Simulation summary

Q: What does PET-OMAD-S (machine-learned potential) give for a (11-20)-oriented trigonal Al2 N1 P1 surface (P3m1, #156) (5.2 Å film)?
A: The surface energy γ is 0.8 J m⁻².

Task: estimate the DFT-LDA result for the (001) surface of Hf2TiCN2 (I4/mmm) (13.7 Å film) (remark: doubtful: it includes the strain energy of another functional's geometry).
Answer: surface energy γ 1.4 J m⁻²

Q: What does DFT (PBE) give for a (111)-oriented L12 ScPt₃ surface (9.2 Å film)?
A: The surface energy γ is 1.8 J m⁻².

Task: estimate the PBE+D3(BJ) result for a (001)-oriented orthorhombic barium sulfide BaS₂ surface (Cmcm, #63) (6.0 Å film).
Answer: surface energy γ 0.5 J m⁻²